formula & symmetry & system & functional & remark & result \\
\hline
alpha-quartz silicon dioxide & - & magnesium substituting for silicon (Mg$_{\mathrm{Si}}$), charge -1, spin 1/2, about C1 symmetry, nucleus: O with 2 Si at 1.61 to 1.62 Å, 2.58 Å from the atom with the most spin & HSE06 & HSE06, which gave the structure, may spread the hole too far & isotropic hyperfine interaction with the oxygen-17 nucleus -2.05 MHz; ¹⁷O anisotropic HFCC A$_{aniso}$ (A∥ = A$_{iso}$ + 2A_aniso) -9.62 MHz; oxygen-17 quadrupole coupling constant (QCC) -5.27 MHz; quadrupolar asymmetry parameter η$_{Q}$ 0.45; N↑ − N↓ in the atom's Voronoi cell 0.050 electrons; s contribution to the site's PAW-sphere spin magnetisation 0.001 electrons \\
monoclinic hafnium dioxide & #14 & interstitial molybdenum (Mo$_{\mathrm{i}}$), charge +3, spin 1/2, about C1 symmetry, nucleus: O with 3 Hf at 2.12 to 2.38 Å and 1 Mo at 2.15 Å, 2.15 Å from the atom with the most spin & HSE06 & - & isotropic hyperfine interaction with the oxygen-17 nucleus -0.54 MHz; ¹⁷O anisotropic HFCC A$_{aniso}$ (A∥ = A$_{iso}$ + 2A_aniso) -3.63 MHz; oxygen-17 quadrupole coupling constant (QCC) -3.91 MHz; quadrupolar asymmetry parameter η$_{Q}$ 0.79; N↑ − N↓ in the atom's Voronoi cell 0.022 electrons; PAW-sphere p spin population of the atom 0.008 electrons \\
sapphire (aluminium oxide) & - & arsenic substituting for aluminum (As$_{\mathrm{Al}}$), charge -1, spin 1/2, about C3 symmetry, nucleus: O with 3 Al at 1.79 to 1.89 Å, 2.59 Å from the atom with the most spin, mean of 3 alike & r2SCAN on HSE06 geometries & in a test radical the isotropic part was over 25% off the all-electron value & isotropic hyperfine interaction with the oxygen-17 nucleus -31.6 MHz; ¹⁷O anisotropic HFCC A$_{aniso}$ (A∥ = A$_{iso}$ + 2A_aniso) -6.23 MHz \\